DFT results

1. α-cristobalite SiO2(101) with 4.9 single silanols per nm², C atom (in a molecule with no bond to the surface; bonded to 3 H and C; one of 2 alike) of intact adsorbed iPrOH, coverage 0.61 per nm²: PBEsol ΔSCF on r2SCAN+rVV10 geometries (remark: not checked against measurements) core-level C 1s binding-energy shift (relative to C bonded to 3 H and C in gaseous iPrOH) 0.11 eV